Computed values

Q: What does r²SCAN give for a (100)-oriented surface of eta-Ta2N3 (N-terminated, with Ta and N beneath)?
A: The directionally averaged tensile surface stress is -1.0 N/m.

Task: estimate the r²SCAN+rVV10 result for a (100)-oriented surface of SrZnSb2 (space group Pnma, no. 62) (terminated by half a plane of Sr, with 2 Sb beneath).
Answer: E_vac − E_F 1.9 eV

Q: What does r²SCAN give for a (0001)-oriented surface of C14 SmOs2 (Os-terminated, with Sm beneath and, on the other side, Sm-terminated, with 3 Os beneath)?
A: The surface energy γ̄ (mean of top and bottom surfaces) is 1.99 J/m² and the isotropic part of the mean tensile surface stress is 0.8 N/m.

Task: estimate the r²SCAN result for a (10-10)-oriented surface of CuSCN (space group P6_3mc, no. 186) (CuSCN-terminated, with CuSCN beneath).
Answer: γ_surf 0.1 J/m²

Q: What does r²SCAN give for a (001)-oriented surface of CaBe2Ge2-type LaNi2As2 (La-terminated, with As beneath)?
A: The E_vac − E_F is 2.3 eV.

Q: What does r²SCAN give for iridium dissolved at low concentration in ordered Sn0.125Ge0.875 (space group P-43m, no. 215) (remark: it replaces Sn; with a chemical potential of 0.0 eV for the replaced atom)?
A: The impurity solution energy relative to its pure element is 0.56 eV.

Q: What does r²SCAN give for the (11-20) surface of Ba2LaRuO6 (space group R-3) (ending in half a plane of O over O)?
A: The sphere-integrated magnetisation of the outermost ruthenium atoms is 1.37 μ_B.

Q: What does r²SCAN give for a (110)-oriented surface of CuInSeS (space group Cc, no. 9) (S-terminated, with In beneath and, on the other side, Cu-terminated, with S beneath)?
A: The surface energy γ̄ (mean of top and bottom surfaces) is 0.50 J/m² and the isotropic part of the mean tensile surface stress is -0.2 N/m.

Task: estimate the r²SCAN result for a (11-2)-oriented surface of KOH (space group P2_1/c, no. 14) (H-terminated, with O beneath).
Answer: γ_surf 0.2 J/m²

Q: What does r²SCAN+rVV10 give for the (010) surface of In3AsP2 (space group Cc) (ending in In2AsP over In2P2)?
A: The theoretical band gap at the surface is 0.74 eV.

Task: estimate the r²SCAN result for a (011)-oriented surface of TlFe2S2 (space group Cmcm, no. 63) (S-terminated, with S and Tl2Fe4 beneath).
Answer: γ_surf 0.7 J/m²

Task: estimate the r²SCAN with HSE06 band edges result for Ba2ScO3F (space group I4mm, no. 107).
Answer: p-type limit of E_F − E_V 0.74 eV and n-type doping limit below the CBM 0.97 eV

Q: What does r²SCAN+rVV10 give for a (001)-oriented surface of BPS4 (space group I222, no. 23) (terminated by 2 S, with BP beneath)?
A: The change in distance of the outermost S atoms from the slab midplane on relaxation is 0.08 angstrom.

Q: What does HSE give for hydrogen at an interstitial site (H_i) in ZnAs2 (space group P2_1/c, no. 14)?
A: The charge-state transition level (1+/1-) referenced to the VBM is 0.67 eV and the charge-state transition level (1+/1-) under the CBM is 0.24 eV.

Task: estimate the r²SCAN result for a beryllium monovacancy (V_Be) in wurtzite BeO.
Answer: charge-state transition level (1+/0) referenced to the VBM 0.47 eV, charge-state transition level (0/1-) referenced to the VBM 1.11 eV and charge-state transition level (1-/2-) referenced to the VBM 1.85 eV

Q: What does r²SCAN+rVV10 with HSE06 band edges give for Cl vacancy in Ca3AsCl3 (space group Pm-3m) (in the growth that favours it most)?
A: The formation energy (E_F = E_g/2) is 0.56 eV.